Calculated properties

monoclinic HfO2 (space group P2_1/c, no. 14), substitutional indium impurity at the hafnium site neighboring a substitutional silicon impurity at the hafnium site (In_Hf–Si_Hf), 0 charge state, S = 1/2, symmetry close to C1 by HSE06 (remark: a lower, rearranged state exists) => integrated spin density summed over all Hf sites -0.02 electrons, integrated spin density summed over all In sites 0.00 electrons, integrated spin density summed over all O sites 1.02 electrons, integrated spin density summed over all Si sites 0.00 electrons
(101) face of alpha-cristobalite SiO2 carrying 4.9 hydroxyls per square nanometre as single silanols, N atom (in a molecule with no bond to the surface; bonded to 2 H and C; accepting an H bond from O, donating an H bond to O) of intact adsorbed ethylenediamine, adsorption density 0.61 nm⁻² by r²SCAN ΔSCF on r²SCAN+rVV10 geometries (remark: its lab check passed, but had no case like this) => N 1s core-level binding energy (CLBE, from the surface's pre-adsorption vacuum level, aligned to one measured peak) 405.11 eV
Pbcn Hf0.5Zr0.5O2 (011) slab in vacuum (8 cation layers), indexing cell: 4.9 × 5.7 × 5.2 Å, cation order: alternating Hf/Zr planes, H2O coverage: 3 per 38 Å² cell on each face by r²SCAN+rVV10 (remark: not checked against measurements; sensitive to the arrangement of H) => mean bond length of OH with 2 nearest-neighbour cations at the face of higher vacuum energy 2.17 Å, average Bader charge of OH bonded to 2 cations on the surface with the higher vacuum level -0.70 e, avg. bond length of H2O bound to 1 cation (higher-E_vac face) 2.33 Å, mean net charge per H2O from Bader analysis (bound to 1 cation, higher-vacuum-level face) 0.00 e
OH⁻-induced cleavage of the Si-C bond of Si(OH)3-CF3 in water (cluster model of an as-deposited or plasma-treated low-k film), explicit solvation by 3 further H2O, 1 mol dm⁻³ etchant, by an associative mechanism by LC-ωPBE-D3(BJ)/SMD//B3LYP-D4 (remark: this method missed its lab check; the change with temperature is unreliable) => log10 of the Eyring rate constant per bond (s⁻¹) at 80 °C and 1 M etchant 5.0
ruthenium(0001) carrying a quarter monolayer of oxygen in hcp hollows, (2×2), band of the bend of CH bonded to two C and Pt (mixed with the C-C stretch of CH bonded to two C and Pt; the 3rd highest in wavenumber of 7 such; 2 modes per cell) at the reacting site after the step Pt(MeCp)Me3 → Pt(MeCp)Me2* + Me*, cell covering 1.0 square nanometres by PBEsol (remark: not checked against measurements; the product may have lower forms) => infrared band strength per cell for out-of-plane polarisation 0.7 km/mol
In-Ga-O in the amorphous phase (In:Ga at. ratio 2:1), In atom (bonded to 5 O at 2.05 to 2.34 Å), non-defective cell, melt-quench realization 3 by HSE06 on r²SCAN geometries (remark: such values missed their lab check, which had only other elements; a learned potential made the glass) => ¹¹⁵In quadrupole coupling C_Q (eQV_zz/h) -275 MHz
diamond cubic Si (space group Fd-3m), Pt on Si's site next to interstitial Li, charge +1, atom: Si with 1 Pt at 2.36 Å, 3 Si at 2.38 Å and 1 Li at 2.68 Å, 2.4 Å from the defect by PBEsol ΔSCF on r²SCAN geometries (remark: such values missed their lab check; the ground state's spin is unsure; one k-point can split like atoms by about 0.3 eV; the frozen core may make Si's shifts 10 to 20% too large; less sure, as charge may have moved towards the hole) => Si 2p core-electron binding energy shift (ΔCEBE) relative to the pristine lattice 0.37 eV
an O vacancy with added H near the interface of HfO2 on Ge(001), 0.4 Å into the amorphous HfO2 from interface 1, the upper (001) face of Ge against HfO2 by TASK (remark: one site in one model; a metastable level in HSE06; includes a wider rearrangement of the stack; the same calculation in HSE06 missed its lab check) => Fermi energy relative to the Ge VBM at which charge states +3 and +2 are equally stable 0.21 eV
Ru at the Σ7(321)[-111] symmetric tilt GB in fcc Rh, substitutional (Rh replaced), solute loading 1.23 atoms per nm² by LAK + Landauer transport (remark: the same calculation in r2SCAN missed its lab check on pure metals' clean boundaries; may not be converged) => ΔRA relative to the clean boundary 0.014 fΩ m², RA product 0.509 fΩ m², average electron reflection coefficient 54.2 %, area-normalized Landauer conductance 1.066 ×10¹⁵ S/m²
H_i defect in amorphous In-Hf oxide, cation ratio In:Hf = 5:1, model 1 (155 atoms/cell) by r2SCAN (remark: a learned potential made the glass; not checked against measurements) => mean O-site energy relative to the most stable form identified, over all O sites, +1 charge state 1.00 eV, std. dev. of E over all O sites, charge state +1 0.33 eV
Ga-Zn-O in the amorphous phase (Ga:Zn at. ratio 5:1), Ga atom (bonded to 4 O at 1.80 to 1.89 Å) (the higher in coupling of 2 such), non-defective cell, melt-quench realization 4 by r2SCAN (remark: such values missed their lab check; a learned potential made the glass) => C_Q (e²qQ/h) of ⁷¹Ga 17.0 MHz, η (EFG) 0.40
GaN, substitutional iron impurity at the gallium site neighboring a substitutional lithium impurity at the gallium site (Fe_Ga–Li_Ga), charge-state-specific ground-state geometry by r2SCAN (remark: its two charges lie on unlike sites or axes; not checked against measurements) => (-/2-) level relative to the valence band maximum 1.20 eV, pressure derivative of the (-1/-2) level position above the valence-band maximum 9 meV/GPa, pressure coefficient of the (-1/-2) transition level relative to the conduction band, as depth below the CBM 26 meV/GPa